First-principles data

With r²SCAN on HSE06 geometries, we obtain for the yttrium–zirconium complex (YHf–ZrHf) in o-HfO2 (Pca21) (charge 0, spin 1/2, about C1 symmetry, nucleus: O with 3 Hf at 2.05 to 2.15 Å, 2.7 Å from the atom with the most spin) (remark: the electron may be partly the host's own) a quadrupole coupling eQVzz/h of ¹⁷O of 0.89 MHz and a net spin on the atom (in its Voronoi cell) of 0.054 electrons.
With r²SCAN on HSE06 geometries, we obtain for the tungsten–yttrium complex (WHf–YHf) in HfZrO4 (Pc) (polar orthorhombic phase, Hf and Zr in alternate (001) planes, charge 0, spin 1/2, about C1 symmetry, nucleus: O with 1 W at 1.89 Å, 1 Zr at 2.21 Å and 1 Y at 2.35 Å, 1.89 Å from the atom with the most spin) a quadrupole coupling eQVzz/h of ¹⁷O of 3.66 MHz and a net spin on the atom (in its Voronoi cell) of 0.069 electrons.
Calculations on a gold-on-zirconium substitution (AuZr) in monoclinic ZrO2 (P21/c) (charge -2, spin 1/2, about C1 symmetry, nucleus: O with 1 Au at 2.09 Å and 3 Zr at 2.09 to 2.24 Å, 2.09 Å from the atom with the most spin) with r²SCAN on HSE06 geometries yield a quadrupole coupling eQVzz/h of ¹⁷O of -2.97 MHz and a net spin on the atom (in its Voronoi cell) of 0.079 electrons.
Calculations on a palladium-on-aluminum substitution (PdAl) in α-Al2O3 (charge 0, spin 1/2, about C1 symmetry, nucleus: O with 3 Al at 1.83 to 1.97 Å and 1 Pd at 1.98 Å, 1.98 Å from the atom with the most spin) with r²SCAN on HSE06 geometries yield a quadrupole coupling eQVzz/h of ¹⁷O of -4.78 MHz and a net spin on the atom (in its Voronoi cell) of 0.013 electrons.
Calculations on the boron–titanium complex (BMg–TiMg) in B1 MgO (charge +1, spin 1, about C1 symmetry, nucleus: O with 4 Mg at 2.01 to 2.08 Å and 1 Ti at 2.08 Å, 2.08 Å from the atom with the most spin) with r²SCAN on HSE06 geometries yield a quadrupole coupling eQVzz/h of ¹⁷O of 1.58 MHz and a net spin on the atom (in its Voronoi cell) of 0.024 electrons.
Calculations on the magnesium–sulfur complex (MgGa–SO) in β-Ga2O3 (charge 0, spin 1/2, on the O site with 3 Ga at a mean 1.91 Å and the Ga site with 6 O at a mean 2.00 Å, about C1 symmetry, nucleus: O with 3 Ga at 1.86 to 2.03 Å and 1 Mg at 2.14 Å, 2.98 Å from the atom with the most spin) with r²SCAN on HSE06 geometries (remark: this charge is never the stable one; the sign means little, as η is near 1) yield a quadrupole coupling eQVzz/h of ¹⁷O of 3.10 MHz.
With r²SCAN on HSE06 geometries, we obtain for the hydrogen–hydrogen complex (H_i–H_i) in C-type Y2O3 (charge +1, spin 1/2, about C1 symmetry, nucleus: O with 4 Y at 2.26 to 2.33 Å and 1 H at 2.33 Å, 2.33 Å from the atom with the most spin) (remark: this charge is never the stable one) a quadrupole coupling eQVzz/h of ¹⁷O of -1.50 MHz and a net spin on the atom (in its Voronoi cell) of 0.104 electrons.